{"formula": "Ti3Cr2Si3", "sg": "P6_3/mcm, no. 193", "case": "neutral H at an interstitial site, 32 atoms per supercell, pure elements as reference", "xc": "DFT-LDA", "remark": "doubtful: it includes the strain energy of another functional's geometry", "E_form [eV]": -0.92}